First-principles data

According to RPBE, ceria (cerium dioxide) has a frequency of the highest optical mode at Γ with LO–TO splitting of 494 1/cm and a zone-centre longitudinal optic mode frequency of 494 1/cm. Experiment gives CeO2 (Fm-3m) a zone-centre LO phonon of 597 cm⁻¹ (F1u mode).